{"formula": "hexagonal La2O3", "sg": "P-3m1", "case": "Sb on La's site, charge -1, spin 1/2, about Cs symmetry, nucleus: La with 7 O at 2.33 to 2.79 Å, 3.93 Å from the atom with the most spin", "xc": "r²SCAN on HSE06 geometries", "remark": "this charge is never the stable one; the isotropic part lacks core polarization", "isotropic hyperfine constant a_iso of ¹³⁹La [MHz]": 10.2, "lanthanum-139 axial hyperfine parameter b (with A∥ = a + 2b) [MHz]": 1.81}